SnAs3 [Pmm2] by PBEsol+D3(BJ) => atomic volume 21.1 Å^3/atom
NaLiZnSe2 [P3m1] by DFT (PBEsol) (remark: doubtful) => mean electronic dielectric constant ε∞ 5.815, isotropic average of the lattice thermal conductivity tensor at room temperature 2.917 W/m-K, 300 K lattice thermal conductivity (LTC) transverse to the c axis 3.698 W/m-K, κL along the c axis at room temperature 1.355 W/m-K, average lattice thermal conductivity of the isotopically pure crystal at room temperature 2.971 W/m-K, isotropically averaged refractive index n(λ → ∞) 2.411
Na4H2O2BrCl [Pm] by SCAN0 => computed energy gap 6.09 eV
LiAgAl2S4 [I-4] by HSEsol (remark: without LO-TO splitting) => top zone-centre optical mode 451 1/cm
NaKH2 [R3m] by DFT (PBEsol) => static k value 11.5
InAl4P2Sb3 [Cm] by DFT (PBEsol) (remark: doubtful) => conduction-band effective mass 0.33 m0
Cd4STe3 [P3m1] by DFT (PBEsol) => formation energy from the elements -0.41 eV atom⁻¹
In2B3As2Sb3 [Imm2] by AM05 => computed energy gap 0.00 eV